r2SCAN+rVV10 predicts that t-ZrO2:Al (P42/nmc) with 6.25% Al on the cation sublattice and 1.56% charge-compensating V_O on the O sublattice (polar-phase (111) in-plane lattice, ε∥ = -2%, this phase in its lowest-energy epitaxial orientation, single quasirandom Zr30Al2O63 supercell) has a Bader charge of Al (average) of 2.59 e, a Bader charge of Zr (average) of 2.69 e and a Bader charge of O (average) of -1.36 e. rev-vdW-DF2//r2SCAN+rVV10 gives the reaction OH* + aniline → NHPh* + H2O (surface group's replacement) on monoclinic ZrO2(-111) ALD starting surface with 4.5 bridging hydroxyls (OH) per nm² (1.33 nm² surface cell) (remark: not checked against measurements; the product isn't quite the equation's) a reaction energy from separated reactants to separated products of 0.13 eV, an energy of reaction from isolated reactants to adsorbed products, before any product desorbs of -0.99 eV and a desorption energy of the gaseous product of 1.11 eV. HSE06 on r2SCAN+rVV10 geometries predicts that a free-standing (112) film of 4 cation layers cut from anatase (I41/amd) TiO2 (bare) (remark: not checked against measurements; these methods wrongly put other TiO2 phases below rutile) has a ΔE vs. bulk rutile (P42/mnm) of 299.6 meV per cation and a bulk energy of the corresponding polymorph with respect to rutile (P42/mnm) of -91.7 meV per cation. scalar-relativistic r2SCAN predicts that an isolated Ar⁰–Bi⁰ atom pair (lowest state found, V(r)/(Z_1Z_2e²/4πε_0r)) (remark: not checked against measurements) has a screening function φ(0.3 Å) of 0.121, a screening function φ(0.35 Å) of 0.0952, a screening function φ(0.4 Å) of 0.0756, a screening function φ(0.45 Å) of 0.0606, a screening function φ(0.5 Å) of 0.0493 and a screening function φ(0.6 Å) of 0.0341. RPBE gives moly disilicide (MoSi2) (I4/mmm) (C11b-type, uniaxial deformation normal to the (001) plane, zero transverse strain) (remark: past the first instability in r2SCAN) a true tensile stress σ at ε = 12% of 31.4 GPa, a true tensile stress σ at ε = 15% of 33.4 GPa, a true tensile stress σ at ε = 18% of 33.9 GPa and a true tensile stress σ at ε = 21% of 32.9 GPa. r2SCAN+rVV10 predicts that tetragonal (P42/nmc) Hf0.5Zr0.5O2 with Gd on 6.25% of the cation sites, Ge on 3.12% of the cation sites and compensating vacancies on 1.56% of the O sites (stress-free, one quasi-random Zr15Hf14Gd2GeO63 cell) has an average effective coordination number of Gd of 7.9, a mean bond distance of Gd to its bonded neighbours of 2.346 Å, an average effective coordination number of Hf of 6.8, a mean bond distance of Hf to its bonded neighbours of 2.148 Å, an average effective coordination number of Zr of 6.5 and a mean bond distance of Zr to its bonded neighbours of 2.143 Å. ωB97M-V//PBE0-D3(BJ) predicts that the gas-phase reaction Hf(OMe)3(OiPr) → Hf(OH)(OMe)3 + propene (remark: not checked against measurements) has a one-step enthalpic barrier at 298 K of 266.5 kJ/mol, a GTS − G_reactants at 298 K and 1 bar, single step of 266 kJ/mol, a GTS − G_reactants at 500 K and 1 bar, single step of 265 kJ/mol and a GTS − G_reactants at 700 K and 1 bar, single step of 263 kJ/mol. r2SCAN gives an O atom (bonded to 2 In and 1 Ga; to 3 In and 1 Ga without the defect; 1.77 Å from the defect) at an O vacancy (charge +2; the missing O was bonded to 3 In and 1 Ga; nearest metals In at 2.1 Å, Ga at 2.1 Å, In at 2.4 Å, In at 2.7 Å and Ga at 3.1 Å) in a-In-Ga-O (cation ratio In:Ga = 2:1) (remark: such values missed their lab check; a learned potential made the glass) a C_Q (e²qQ/h) of ¹⁷O of 4.94 MHz and a η (EFG) of 0.45. r2SCAN on HSE06 geometries predicts that N_O in wurtzite zinc monoxide (P6_3mc) (charge +2, spin 1/2, about Cs symmetry, nucleus: Zn with 2 O at 1.91 Å, 1 N at 1.93 Å and 2 Zn at 2.75 Å, 1.93 Å from the atom with the most spin) (remark: this charge is never the stable one) has a ⁶⁷Zn electric quadrupole coupling e²qQ/h of 46.4 MHz and a net spin within the atom's Voronoi cell of 0.004 electrons. HSE06 predicts that wurtzite-type Al0.67Sc0.33N with indium substituted on 4.17% of the cation sites (zero external stress, random alloy modelled by one Al30Sc16In2N48 SQS) (remark: the same calculation in r2SCAN+rVV10 missed its lab check) has a kt² of 20.6 %. ωB97M-V/SMD//B3LYP-D4 gives the attack of two HF molecules in water that cleaves the Si–O bond of Si(OH)2F-OSiH3 (a molecular model of SiO2) (extra explicit H2O: 3, etchant: 1 mol/L, preassociated, mechanism: associative) (remark: this method missed its lab check) an E_elec(RC) rel. to isolated reactants of -40.2 kJ/mol, an electronic energy ΔE of transition state 1 (4 hydrogen transfers and Si–F bond formation) referenced to the free reactants of -13.6 kJ/mol, an electronic energy of adduct IM1 with respect to the separated reactants of -56.3 kJ/mol, an Eel(TS2, 2 H transfers) − Eel(separated reactants) of -36.2 kJ/mol, an E_elec rel. to isolated reactants (2nd intermediate, adduct) of -55.6 kJ/mol and an electronic energy of transition state 3, where the silicon–oxygen bond breaks and hydrogen is transferred, relative to infinitely separated reactants of -25.9 kJ/mol. r2SCAN+rVV10 gives an SnS-type monolayer of GeS (at -2% strain along the zigzag axis with the other axis held, relaxed from a polar start) (remark: not checked against measurements) a VBM at Γ relative to the vacuum level above of -5.326 eV and an E_CBM(Γ) − E_vac (top side) of -3.465 eV. r2SCAN gives a Ga atom (bonded to 4 O at 1.84 to 1.92 Å) in amorphous InGaZnO4 quenched at 270 K/ps (no defects, quench #5) (remark: such values missed their lab check; a learned potential made the glass) a C_Q(⁷¹Ga) of 23.7 MHz and a η (EFG) of 0.69. r2SCAN predicts that alpha-Be17Ti2 (DFT-r2SCAN optimised crystal structure) has a (ρ₀λ)_a, constant mean free path of 17.2 ×10⁻¹⁶ Ω m², a ρ₀λ product along c (constant mean free path approximation) of 18.1 ×10⁻¹⁶ Ω m² and a product of bulk resistivity and electron mean free path ρ0λ (constant λ, conductivity averaged over directions) of 17.5 ×10⁻¹⁶ Ω m². B2GP-PLYP-D3(BJ)//ωB97X-D3(BJ) gives electron-impact cracking of TaHCl4 gas to TaHCl3⁺ + Cl + 2e⁻ (remark: not checked against measurements) a thermochemical reaction threshold ΔE(0 K) of 11.31 eV. r2SCAN+rVV10 gives polar o-Hf0.5Zr0.5O2 with 9.38% of the cations replaced by Ge (zero external stress, random alloy modelled by one Zr15Hf14Ge3O64 SQS) (remark: not checked against measurements) a lattice constant a of 5.290 Å, a b-axis length of 4.999 Å and a c lattice parameter of 5.049 Å. r2SCAN gives an In atom (bonded to 5 O and 1 H; to 6 O without the defect; 2.10 Å from the defect) at an O vacancy holding two H (charge +2; as one H on metal and a hydroxyl; the missing O was bonded to 4 In; nearest metals In at 2.1 Å, In at 2.5 Å, In at 2.8 Å, In at 2.9 Å and In at 3.5 Å) in In2O3 in the amorphous state (remark: such values missed their lab check, which had only other elements; a learned potential made the glass) a QCC C_Q for In-115 of -196 MHz and a η (EFG) of 0.74. r2SCAN-D4//PBE0-D3(BJ) gives the gas-phase reaction Al(CH3CH(CH2)CH3)2Cl → Al(CH3CH(CH2)CH3)(CH3)Cl + CH3CHCH2 (remark: the same calculation in ωB97M-V missed its lab check on main-group barriers) an enthalpy barrier at 298 K for one step of 125.9 kJ/mol. rev-vdW-DF2 with spin-orbit coupling gives a 3-layer MoS2 nanosheet with mirror-symmetric AbA–BcB–AbA stacking (notation starts at the bottom, capitals mark anions, charge added by symmetric dual gating, carriers thermalized at 300 K, structure kept fixed, step is the potential change from the lower vacuum to the upper, each extrapolated to the plane centered between the outermost atoms) (remark: the same calculation in r2SCAN+rVV10 missed its lab check) an electrostatic potential jump at a sheet electron density of 3×10¹³ cm⁻² of 0.0 mV. LAK on r2SCAN geometries predicts that a Ga atom (bonded to 5 O at 1.85 to 2.09 Å) in amorphous In-Ga-Zn oxide (In:Ga:Zn = 1:2:1) (defect-free, quenched sample 3) (remark: such values missed their lab check; a learned potential made the glass) has a C_Q(⁷¹Ga) of 16.5 MHz. r2SCAN on r2SCAN+rVV10 geometries predicts that W on the Hf sublattice at the 180° domain boundary on (010) in polar orthorhombic Hf0.5Zr0.5O2 (Pca2_1, No. 29) (Pbca-type DW (tetragonal-mode reversal, no polar-layer shift), alternating (001) cation planes, charge state +2, defect site (0, 0, 0) of the nonpolar parent, 53 Å² of DW per defect, DW migration with O crossing the cation plane) (remark: not checked against measurements) has a domain-wall motion barrier without the defect, for the same wall area of 0.774 eV. transition-state theory on PBE0-D3(BJ) with Lindemann falloff gives the gas-phase reaction vtms → SiH(CH3)3 + C2H2 (vtms: vinyltrimethylsilane, SiC5H12) (remark: the same calculation in ωB97M-V missed its lab check on main-group rates) a log10 of the pressure-dependent rate constant in s⁻¹ at 300 °C and 100 Pa of N2 of -20.0. optB88-vdW//rev-vdW-DF2 gives the dissociation of adsorbed SiH4 into adsorbed SiH3 and H on O-precovered Mo(110) (10.7 O atoms per nm²) (surface cell area 1.12 nm²) (remark: the same calculation in rev-vdW-DF2 missed its lab check on clean surfaces' barriers; an adsorbed state may be short-lived; it may split as it lands; the layer has a lower arrangement that the search missed) a forward activation barrier from the adsorbed reactant of 0.52 eV. r2SCAN on r2SCAN+rVV10 geometries gives one He atom in amorphous Al3O3N (at one cell's bottleneck, in a ring of 5 Al, 1 N and 4 O atoms, centred 1.67 Å from the nearest atom of the undisturbed glass, closest contact He to O 1.93 Å) (remark: not checked against measurements; a learned potential made the glass) an energy barrier for permeation from the gas phase to the highest saddle point on the most favourable path through the glass of 1.98 eV and an ETS − E_min for diffusion (TS: highest point of the easiest path through the glass, min: lowest-energy site) of 1.58 eV.